DFT results

| Formula | Space group | Functional | Remark | Largest atom-resolved magnetic moment [μ_B] | Js [T] | Absolute spin polarisation at the Fermi level [%] |
|---|---|---|---|---|---|---|
| GaSiTm2 | P21/m, No. 11 | r²SCAN | 4f moments left out; the magnetic order is undecided | 0.04 | 0.03 | 9 |